First-principles data

[constrained RPA (on PBEsol's bands without spin)] CrO(SO4) (C2/c): cRPA Hubbard U for the frontier d bands = 3.4 eV, intra-atomic exchange parameter J_cRPA for the frontier d states = 0.39 eV, U/W for the frontier d manifold in the constrained random-phase approximation = 1.30, ion-to-ion electron-transfer cost over the orbitals' spread due to hopping = 0.99
[constrained RPA (on r2SCAN's bands without spin)] Li2CuO2 (Immm), bands: r2scan: cRPA Hubbard U for the frontier d bands = 4.0 eV, U/W for the frontier d manifold in the constrained random-phase approximation = 3.68, ion-to-ion electron-transfer cost over the orbitals' spread due to hopping = 4.97
[constrained RPA (on PBEsol's bands without spin)] Cu2VO3(PO4) (Cm): cRPA Hubbard U for the frontier d bands = 2.3 eV, U/W for the frontier d manifold in the constrained random-phase approximation = 2.28, ion-to-ion electron-transfer cost over the orbitals' spread due to hopping = 2.55
[constrained RPA (on PBEsol's bands without spin)] belloite (Cu(OH)Cl): cRPA Hubbard U for the frontier d bands = 3.1 eV, intra-atomic exchange parameter J_cRPA for the frontier d states = 0.38 eV, U/W for the frontier d manifold in the constrained random-phase approximation = 2.31, ion-to-ion electron-transfer cost over the orbitals' spread due to hopping = 2.40
[constrained RPA (on r2SCAN's bands without spin)] Ruddlesden-Popper Sr3Fe2O6 (I4/mmm), bands: r2scan: cRPA Hubbard U for the frontier d bands = 4.0 eV, intra-atomic exchange parameter J_cRPA for the frontier d states = 0.41 eV, U/W for the frontier d manifold in the constrained random-phase approximation = 0.81, ion-to-ion electron-transfer cost over the orbitals' spread due to hopping = 2.91
[constrained RPA (on r2SCAN's bands without spin)] FeCl2 (C2/m), bands: r2scan: cRPA Hubbard U for the frontier d bands = 5.3 eV, intra-atomic exchange parameter J_cRPA for the frontier d states = 0.56 eV, U/W for the frontier d manifold in the constrained random-phase approximation = 1.96
[constrained RPA (on PBEsol's bands without spin)] RbCrCl3 (P4/mbm): cRPA Hubbard U for the frontier d bands = 4.5 eV, intra-atomic exchange parameter J_cRPA for the frontier d states = 0.45 eV, U/W for the frontier d manifold in the constrained random-phase approximation = 1.58, ion-to-ion electron-transfer cost over the orbitals' spread due to hopping = 1.43
[constrained RPA (on PBEsol's bands without spin)] KVOF3 (Amm2): cRPA Hubbard U for the frontier d bands = 5.7 eV, U/W for the frontier d manifold in the constrained random-phase approximation = 4.27, ion-to-ion electron-transfer cost over the orbitals' spread due to hopping = 4.33
[constrained RPA (on PBEsol's bands without spin)] CrVO5 (P4/n): cRPA Hubbard U for the frontier d bands = 2.0 eV, U/W for the frontier d manifold in the constrained random-phase approximation = 1.86, ion-to-ion electron-transfer cost over the orbitals' spread due to hopping = 2.04
[constrained RPA (on r2SCAN's bands without spin)] TiBr2F (Immm), bands: r2scan: cRPA Hubbard U for the frontier d bands = 4.3 eV, intra-atomic exchange parameter J_cRPA for the frontier d states = 0.45 eV, U/W for the frontier d manifold in the constrained random-phase approximation = 2.67, ion-to-ion electron-transfer cost over the orbitals' spread due to hopping = 2.85
[constrained RPA (on PBEsol's bands without spin)] cryolite-type sodium hexafluoromanganate(III): cRPA Hubbard U for the frontier d bands = 6.8 eV, intra-atomic exchange parameter J_cRPA for the frontier d states = 0.51 eV, U/W for the frontier d manifold in the constrained random-phase approximation = 5.19, ion-to-ion electron-transfer cost over the orbitals' spread due to hopping = 79.44
[constrained RPA (on r2SCAN's bands without spin)] Sr2CoO2Cl2 (I4/mmm), bands: r2scan: cRPA Hubbard U for the frontier d bands = 4.9 eV, intra-atomic exchange parameter J_cRPA for the frontier d states = 0.51 eV, U/W for the frontier d manifold in the constrained random-phase approximation = 0.99, ion-to-ion electron-transfer cost over the orbitals' spread due to hopping = 2.21
[constrained RPA (on r2SCAN's bands without spin)] VO(OH)2 (C2/c), bands: r2scan: cRPA Hubbard U for the frontier d bands = 4.8 eV, intra-atomic exchange parameter J_cRPA for the frontier d states = 0.44 eV, U/W for the frontier d manifold in the constrained random-phase approximation = 2.18, ion-to-ion electron-transfer cost over the orbitals' spread due to hopping = 3.97
[constrained RPA (on PBEsol's bands without spin)] Ca2MoO4 (C2/m): cRPA Hubbard U for the frontier d bands = 3.1 eV, intra-atomic exchange parameter J_cRPA for the frontier d states = 0.28 eV, U/W for the frontier d manifold in the constrained random-phase approximation = 1.99, ion-to-ion electron-transfer cost over the orbitals' spread due to hopping = 1.94
[constrained RPA (on r2SCAN's bands without spin)] MgV2O5 (Cmcm), bands: r2scan: cRPA Hubbard U for the frontier d bands = 3.4 eV, U/W for the frontier d manifold in the constrained random-phase approximation = 3.23, ion-to-ion electron-transfer cost over the orbitals' spread due to hopping = 3.51
[constrained RPA (on PBEsol's bands without spin)] PbCuF6 (P-1): cRPA Hubbard U for the frontier d bands = 3.6 eV, intra-atomic exchange parameter J_cRPA for the frontier d states = 0.53 eV, U/W for the frontier d manifold in the constrained random-phase approximation = 5.26, ion-to-ion electron-transfer cost over the orbitals' spread due to hopping = 3.87
[constrained RPA (on r2SCAN's bands without spin)] manganosite (manganese(II) oxide), bands: r2scan: cRPA Hubbard U for the frontier d bands = 5.5 eV, intra-atomic exchange parameter J_cRPA for the frontier d states = 0.57 eV, U/W for the frontier d manifold in the constrained random-phase approximation = 1.12, ion-to-ion electron-transfer cost over the orbitals' spread due to hopping = 2.29
[constrained RPA (on PBEsol's bands without spin)] Cu2As2O7 (C2/m): cRPA Hubbard U for the frontier d bands = 4.6 eV, intra-atomic exchange parameter J_cRPA for the frontier d states = 0.48 eV, U/W for the frontier d manifold in the constrained random-phase approximation = 1.95, ion-to-ion electron-transfer cost over the orbitals' spread due to hopping = 3.24
[constrained RPA (on r2SCAN's bands without spin)] Na2MnO4 (Cmcm), bands: r2scan: cRPA Hubbard U for the frontier d bands = 4.7 eV, intra-atomic exchange parameter J_cRPA for the frontier d states = 0.34 eV, U/W for the frontier d manifold in the constrained random-phase approximation = 6.75, ion-to-ion electron-transfer cost over the orbitals' spread due to hopping = 7.55
[constrained RPA (on PBEsol's bands without spin)] KCuAlF6 (P4mm): cRPA Hubbard U for the frontier d bands = 8.5 eV, intra-atomic exchange parameter J_cRPA for the frontier d states = 0.60 eV, U/W for the frontier d manifold in the constrained random-phase approximation = 2.88, ion-to-ion electron-transfer cost over the orbitals' spread due to hopping = 4.36
[constrained RPA (on r2SCAN's bands without spin)] perovskite CuSeO3 (Pnma), bands: r2scan: cRPA Hubbard U for the frontier d bands = 2.0 eV, U/W for the frontier d manifold in the constrained random-phase approximation = 2.81, ion-to-ion electron-transfer cost over the orbitals' spread due to hopping = 3.93
[constrained RPA (on r2SCAN's bands without spin)] CaV2O5 (Cmcm), bands: r2scan: cRPA Hubbard U for the frontier d bands = 3.3 eV, U/W for the frontier d manifold in the constrained random-phase approximation = 3.23, ion-to-ion electron-transfer cost over the orbitals' spread due to hopping = 3.39
[constrained RPA (on PBEsol's bands without spin)] CsVOF3 (P4bm): cRPA Hubbard U for the frontier d bands = 3.9 eV, U/W for the frontier d manifold in the constrained random-phase approximation = 4.89, ion-to-ion electron-transfer cost over the orbitals' spread due to hopping = 4.57
[constrained RPA (on r2SCAN's bands without spin)] NaAgZr2F11 (P-1), bands: r2scan: cRPA Hubbard U for the frontier d bands = 4.1 eV, U/W for the frontier d manifold in the constrained random-phase approximation = 30.19, ion-to-ion electron-transfer cost over the orbitals' spread due to hopping = 28.00